formula, space group, method, refractive index at 589 nm (at 5° from c), refractive index at 589 nm (nearly perpendicular to the bc plane), refractive index at 589 nm (along b)
Ca1 Gd1 Li1 S3, C2/m, r²SCAN shifted to the HSE06 gap, 2.41, 2.46, 2.47